Simulation summary

ZnO
functional: DFT-PBE
energy of the magnesium compound's zinc blende above its rock salt in PBE: 202 meV per formula unit
energy of the host's rock salt above its zinc blende in PBE: 292 meV per formula unit